{"formula": "CrO6WZn2", "sg": "#14", "xc": "r2SCAN+U", "site-resolved magnetic moment (Cr) [μ_B]": 2.49, "site-resolved magnetic moment (W) [μ_B]": 0.47}
{"formula": "Ce2NiSe4", "sg": "#11", "xc": "DFT-r2SCAN", "site-resolved magnetic moment (Ni) [μ_B]": -0.58}
{"formula": "K2CeUS4", "sg": "P2/m", "xc": "r2SCAN+rVV10", "site-resolved magnetic moment (Ce) [μ_B]": 1.05, "site-resolved magnetic moment (U) [μ_B]": 2.55}
{"formula": "BaN7Si4Yb", "sg": "#186", "xc": "DFT-r2SCAN", "site-resolved magnetic moment (Yb) [μ_B]": 0.91}
{"formula": "PdSb2Y6", "sg": "#189", "xc": "r2SCAN+rVV10", "site-resolved magnetic moment (Pd) [μ_B]": 0.10}
{"formula": "VCrNiIr", "sg": "Pmmm", "xc": "DFT-r2SCAN", "site-resolved magnetic moment (V) [μ_B]": -0.89, "site-resolved magnetic moment (Cr) [μ_B]": 2.27, "site-resolved magnetic moment (Ni) [μ_B]": -0.07}
{"formula": "Cu3O12Rh4Sr", "sg": "#204", "xc": "r2SCAN+U", "site-resolved magnetic moment (Cu) [μ_B]": 0.65, "site-resolved magnetic moment (Rh) [μ_B]": 0.50, "site-resolved magnetic moment (O) [μ_B]": 0.21}
{"formula": "Fe4MnTa", "sg": "#216", "xc": "DFT-r2SCAN", "site-resolved magnetic moment (Ta) [μ_B]": -0.79, "site-resolved magnetic moment (Mn) [μ_B]": 3.61, "site-resolved magnetic moment (Fe) [μ_B]": 2.48}
{"formula": "Pa2I8Cl", "sg": "C2/m", "xc": "r2SCAN+rVV10", "site-resolved magnetic moment (Pa) [μ_B]": 0.49}
{"formula": "CuO9Se3", "sg": "#9", "xc": "DFT-r2SCAN", "site-resolved magnetic moment (Cu) [μ_B]": 0.70}
{"formula": "TiNi5Pt6", "sg": "Cmmm", "xc": "DFT-r2SCAN", "site-resolved magnetic moment (Ti) [μ_B]": -0.19}
{"formula": "CuFeNi6", "sg": "#123", "xc": "DFT-r2SCAN", "site-resolved magnetic moment (Fe) [μ_B]": 3.12}
{"formula": "CuEuS2SeY", "sg": "#63", "xc": "DFT-r2SCAN", "site-resolved magnetic moment (Eu) [μ_B]": 6.85}
{"formula": "Br8K2TlW", "sg": "#2", "xc": "r2SCAN+U+rVV10", "site-resolved magnetic moment (Tl) [μ_B]": -0.19, "site-resolved magnetic moment (W) [μ_B]": 1.34}
{"formula": "KCr4O8", "sg": "I4/m", "xc": "r2SCAN+U", "site-resolved magnetic moment (Cr) [μ_B]": 2.00}
{"formula": "Cs2F6FeK double perovskite", "xc": "r2SCAN+U", "site-resolved magnetic moment (Fe) [μ_B]": 4.10, "site-resolved magnetic moment (F) [μ_B]": 0.09}
{"formula": "CuPS3", "sg": "#12", "xc": "r2SCAN+rVV10", "site-resolved magnetic moment (Cu) [μ_B]": 0.38}
{"formula": "K2CaUS4", "sg": "P2/m", "xc": "r2SCAN+rVV10", "site-resolved magnetic moment (U) [μ_B]": 1.91}
{"formula": "CuFePdPt", "sg": "#119", "xc": "DFT-r2SCAN", "site-resolved magnetic moment (Fe) [μ_B]": 3.45, "site-resolved magnetic moment (Pd) [μ_B]": 0.30, "site-resolved magnetic moment (Pt) [μ_B]": 0.36, "site-resolved magnetic moment (Cu) [μ_B]": 0.04}
{"formula": "C14H20CoN8O8", "sg": "#2", "xc": "r2SCAN+rVV10", "site-resolved magnetic moment (Co) [μ_B]": 2.54}
{"formula": "Ni3Rh4Si", "sg": "I4/mmm", "xc": "DFT-r2SCAN", "site-resolved magnetic moment (Rh) [μ_B]": 0.24}
{"formula": "CoMgMn3O8", "sg": "#12", "xc": "r2SCAN+U", "site-resolved magnetic moment (Co) [μ_B]": 0.06}
{"formula": "OPdSc2Y", "sg": "#123", "xc": "DFT-r2SCAN", "site-resolved magnetic moment (Y) [μ_B]": 0.05, "site-resolved magnetic moment (Sc) [μ_B]": 0.10}
{"formula": "ZrPdAs", "sg": "P-62m", "xc": "DFT-r2SCAN", "site-resolved magnetic moment (Zr) [μ_B]": 0.13, "site-resolved magnetic moment (Pd) [μ_B]": 0.04}